| formula | space group | case | method | result |
|---|---|---|---|---|
| NiCuSb2 (010) | Pnnm | - | RPBE | adsorption energy of C by RPBE 4.19 eV; adsorption energy of CH3 by RPBE 1.09 eV; adsorption energy of C less that of CH3 by RPBE 3.09 eV |
| LaPtAgSn2 (112) | P4/nmm | - | RPBE | adsorption energy of C by RPBE 3.45 eV; adsorption energy of CH3 by RPBE 0.72 eV; adsorption energy of C less that of CH3 by RPBE 2.73 eV |
| Pt2Ga2Sn | P63/mmc | (0001) surface | RPBE | adsorption energy of C by RPBE 4.40 eV; adsorption energy of CH3 by RPBE 0.94 eV; adsorption energy of C less that of CH3 by RPBE 3.46 eV |
| Rh3Ga3Ge4 (111) | Im-3m | - | RPBE | adsorption energy of C by RPBE 3.67 eV; adsorption energy of CH3 by RPBE 0.74 eV; adsorption energy of C less that of CH3 by RPBE 2.93 eV |
| GdNiBC (001) | P4/nmm | - | RPBE | adsorption energy of C by RPBE 2.06 eV; adsorption energy of O by RPBE -0.41 eV; adsorption energy of C less that of O by RPBE 2.47 eV |
| YPd2P2 (103) | I4/mmm | - | RPBE | adsorption energy of C by RPBE 2.91 eV; adsorption energy of CH3 by RPBE 0.72 eV; adsorption energy of C less that of CH3 by RPBE 2.19 eV |
| NiPtSn2 (010) | Pnnm | - | RPBE | adsorption energy of C by RPBE 3.53 eV; adsorption energy of CH3 by RPBE 0.66 eV; adsorption energy of C less that of CH3 by RPBE 2.86 eV |
| Co5Ni3Si4 (013) | Pm | - | RPBE | adsorption energy of C by RPBE 2.02 eV; adsorption energy of O by RPBE -0.30 eV; adsorption energy of C less that of O by RPBE 2.32 eV |
| MoNi2P3 (10-13) | P-6m2 | - | RPBE | adsorption energy of C by RPBE 2.26 eV; adsorption energy of O by RPBE -0.19 eV; adsorption energy of C less that of O by RPBE 2.45 eV |
| Pd5SbP (112) | P4/mmm | - | RPBE | adsorption energy of C by RPBE 3.50 eV; adsorption energy of CH3 by RPBE 1.10 eV; adsorption energy of C less that of CH3 by RPBE 2.40 eV |
| ZrRhP (210) | Pnma | - | RPBE | adsorption energy of C by RPBE 2.68 eV; adsorption energy of CH3 by RPBE 0.79 eV; adsorption energy of C less that of CH3 by RPBE 1.89 eV |
| PdInSn (111) | F-43m | - | RPBE | adsorption energy of C by RPBE 4.56 eV; adsorption energy of CH3 by RPBE 0.89 eV; adsorption energy of C less that of CH3 by RPBE 3.68 eV |
| LuRuGa | Pnma | (210) surface | RPBE | adsorption energy of C by RPBE 2.46 eV; adsorption energy of O by RPBE -1.30 eV; adsorption energy of C less that of O by RPBE 3.77 eV |
| TbNi4Si (110) | Cmmm | - | RPBE | adsorption energy of C by RPBE 1.65 eV; adsorption energy of O by RPBE -1.92 eV; adsorption energy of C less that of O by RPBE 3.57 eV |
| La2Rh2In (001) | P4/mbm | - | RPBE | adsorption energy of C by RPBE 2.96 eV |
| AcCo2P2 (001) | I4/mmm | - | RPBE | adsorption energy of C by RPBE 3.22 eV; adsorption energy of CH3 by RPBE 0.17 eV; adsorption energy of C less that of CH3 by RPBE 3.05 eV |